{"compound": "orthorhombic barium zirconate", "space_group": "Imma, orthorhombic", "system": "point defect Sc_Zr, 1 out of 8", "method": "r²SCAN", "remark": "doubtful", "substitution energy E_sub [eV]": 2.7}
{"compound": "Ba5Sb4", "space_group": "P21/c", "system": "Pb substituting for Sb (7-fold site), 1 in 16", "method": "r2SCAN+rVV10", "total spin magnetic moment of the cell [Bohr magnetons]": 1}
{"compound": "V-phase AlSc2Si2(100)", "system": "16.4 Å thick", "method": "r²SCAN", "DOS near E_F (about ±0.2 eV) [states/eV per atom]": 0.431}
{"compound": "cubic IrCa6Sr2(111)", "space_group": "Fm-3m, cubic", "system": "19.5 Å thick", "method": "SG4", "remark": "doubtful", "DOS near E_F (about ±0.2 eV) [states/eV per atom]": 0.815}
{"compound": "cubic Co7Hf4Ge6", "space_group": "Im-3m, cubic", "system": "point defect Ni_Co (6-fold site), 1 out of 14", "method": "optB88-vdW", "DOS near E_F (about ±0.4 eV) [states/eV per atom]": 0.551}
{"compound": "orthorhombic CrAsTe", "space_group": "Pca21, orthorhombic", "method": "GGA-PBEsol", "total magnetic moment per atom [μ_B/atom]": 1.0}
{"compound": "tetragonal La8As5P", "space_group": "I-4, tetragonal", "method": "r²SCAN", "DOS near E_F (about ±0.4 eV) [states/eV per atom]": 0.840}
{"compound": "ramsdellite titanium dioxide", "system": "point defect Au_Ti, 1 out of 8", "method": "LDA", "remark": "doubtful", "calculated largest gap near E_F [eV]": 0.625, "measured": "undoped TiO2 (phase not stated): band gap 3.0 eV (bulk)"}